Calculated properties

amorphous InGaZnO₄ generated with a cooling rate of 270 K/ps, O atom (bonded to 2 In, 1 Ga and 1 Zn; to 1 In, 1 Ga and 1 Zn without the defect; 3.55 Å from the defect) at an O vacancy holding one H (charge +1; as H on metal; the missing O was bonded to 2 In and 2 Zn; nearest metals In at 1.9 Å, In at 2.4 Å, Zn at 2.8 Å, Zn at 2.8 Å and Zn at 3.0 Å) / r2SCAN (remark: such values missed their lab check; a learned potential made the glass) / nuclear quadrupole coupling constant C_Q of ¹⁷O: 2.03 MHz / quadrupole asymmetry parameter η: 0.64